DFT results

According to r2SCAN+rVV10, a single adatom of Nb on a one-layer-thick MoTe$_{2}$ sheet (remark: this method missed its lab check on metal adatoms; the adatom is metastable, as it's lower once it enters or rearranges the surface) has an adatom binding energy relative to the free atom (negative = bound) of -2.151 eV.

According to PBEsol, Cu/Zn(2 ML)/Cu(100) with the overlayer pseudomorphic, single adatom (remark: the same calculation in r2SCAN+rVV10 missed its lab check on metal adatoms; the adatom is metastable, as it's lower once it enters or rearranges the surface; the adatom is partly embedded, or the surface buckles under it; the added element's arrangement is assumed) has an adatom binding energy relative to the free atom (negative = bound) of -3.485 eV.